Calculated properties

Compound, Symmetry, System, expt., Theory, Remark, Formation energy from the elements [eV/atom]
ordered Sn0.2Si0.3Ge0.5, "I-4m2, #119", -, -, DFT (PBEsol), -, 0.1
BAl2NP2, "P3m1, #156", -, -, DFT (PBE), -, -0.5
Co3PdGe2Si2, "Pm, #6", -, -, r2SCAN meta-GGA, -, -0.3
N2PCl, "P3m1, #156", -, -, MACE-MPA-0 (machine-learned potential), doubtful: it includes the strain energy of another functional's geometry, 0.8
CuS, "F-43m, #216", -, "CuS (hexagonal, P63/mmc): formation enthalpy = -53 kJ/mol, or -0.275 eV/atom", MACE-MPA-0 (machine-learned potential), doubtful: it includes the strain energy of another functional's geometry, -0.2
AlGaInP3, "P3m1, #156", "initial space group P3m1, form 2", -, optB88-vdW, doubtful: it includes the strain energy of another functional's geometry, -0.4
PbGe3Se8, "Cmmm, #65", -, -, DFT (PBEsol), -, 0.1
Sr2ZrSnO6, C2/m, -, -, DFT (PBE), -, -2.8